{"formula": "elementary step CH3CH2OH* → CH3CHOH* + H* on the Ir(111) surface precovered by 2.5 Me-amd nm⁻²", "case": "1.61 nm² cell, Me-amd: N,N'-dimethylacetamidinate", "xc": "rev-vdW-DF2", "remark": "not checked against measurements", "reaction energy for separately adsorbed reactants and products [eV]": 0.00}